revPBE run on Au4NBr (P-43m) finished: volume = 25 Å³/atom
PBE+D3(BJ) run on MoReS2Se2 (P-6m2) finished: volume = 18 Å³/atom
PBE+U run on RbLaVO4 (P4/nmm, no. 129) finished: net magnetic moment = 0.0 μB/atom
MEAM (force field) run on Mn2FeNi9 (P4/mmm, no. 123) finished: shear modulus (Hill average) = 77.84 GPa, Young's modulus (Hill average) = 204.0 GPa, elastic constant C11 = 250.0 GPa, elastic constant C12 = 143.8 GPa, elastic constant C13 = 142.8 GPa, elastic constant C33 = 254.2 GPa